Calculated properties

Within rev-vdW-DF2, CF2 adsorbed on the clean TiN(100) surface (undissociated, 0.86 molecules/nm²) is found to have a shortest bond from adsorbate C to surface Ti of 2.12 Å.